Compound; Symmetry; System; Method; Remark; Result
Pt3Cu8; C2/m; neutral Cu-on-Pt antisite (next to 11 Cu and 1 Pt), 33-atom cell; DFT-HSE06; doubtful: the k-mesh, or the interpolation on it, may be too coarse; D(E) averaged from about 0.4 eV below to about 0.4 eV above EF 0.220 states/eV per atom
Mn3FeSi4; R3; point defect Ru_Fe, 1 out of 4; DFT-r2SCAN; -; "D(E) averaged from about 0.4 eV below to about 0.4 eV above EF 0.408 states/eV per atom; spin polarization around the Fermi energy -41.15 %; net μ_spin per cell 28.74 Bohr magnetons; maximum local spin moment 2.367 Bohr magnetons"
CoNiCu2; P2/m; Zn substituting for Cu (next to 2 Co, 6 Cu and 4 Ni), 12.5% Zn; DFT-r2SCAN; -; "D(E) averaged from about 0.4 eV below to about 0.4 eV above EF 0.610 states/eV per atom; spin polarization around the Fermi energy -48.58 %; net μ_spin per cell 9.161 Bohr magnetons; maximum local spin moment 1.951 Bohr magnetons"
Ba2Al4Si3Ge; C222; point defect Sb_Si (5-fold site), 1 out of 9; HSEsol; -; D(E) averaged from about 0.4 eV below to about 0.4 eV above EF 0.293 states/eV per atom
CoPtNi2; P4/mmm; point defect V_Pt×, 32 atoms per supercell; DFT-r2SCAN; -; "D(E) averaged from about 0.4 eV below to about 0.4 eV above EF 0.963 states/eV per atom; spin polarization around the Fermi energy -72.04 %; net μ_spin per cell 32.36 Bohr magnetons; maximum local spin moment 2.180 Bohr magnetons"
Hf2Zr2N3; P-1; point defect V_N× (next to 3 Hf and 3 Zr), 28 atoms per supercell; r2SCAN+SOC; -; D(E) averaged from about 0.4 eV below to about 0.4 eV above EF 0.391 states/eV per atom
Ca2Pt3AuGe4; P-4m2; -; DFT-HSE06; -; D(E) averaged from about 0.4 eV below to about 0.4 eV above EF 0.331 states/eV per atom
PtAuAgZn; P4mm; -; DFT-r2SCAN; -; D(E) averaged from about 0.4 eV below to about 0.4 eV above EF 0.270 states/eV per atom